Computed values

With GGA-PBE, we obtain for a (001)-oriented surface of CoNiGeSi (P21/m) (5.9 Å film) a WF of 4.35 eV.
Calculations on a (010)-oriented surface of SnSiO4 (Cmmm) (12.9 Å film) with PBE+D3(BJ) yield an electron affinity of 5.67 eV.
Calculations on a (11-20)-oriented surface of gallium aluminum nitride (GaAlN2) (P3m1) (4.7 Å film) with GGA-PBEsol yield a surface energy σ of 2.24 J/m².
Calculations on Ge with MACE-MPA-0 (machine-learned potential) yield a bulk modulus of 73 GPa. Experiment gives it a bulk modulus of 77.2 GPa (isothermal).